Calculated properties

1. reaction Ru(Me-amd)2(CO)2* → Ru(Me-amd)(CO)2* + Me-amd* on Ru(0001) precovered with 7.5 O per nm², 1.59 nm² cell, Me-amd: N,N'-dimethylacetamidinate: rev-vdW-DF2 (remark: the barrier may be far too high, as the path may not begin at the reactant's lowest pose) Ru-N bond length in the transition state (breaking bond) 2.26 Å, ν‡ (magnitude of the imaginary frequency, fixed slab) 103 1/cm, net Bader charge of the adsorbate at the transition state -0.67 e, E_ZPE(TS) − E_ZPE(IS) -0.11 eV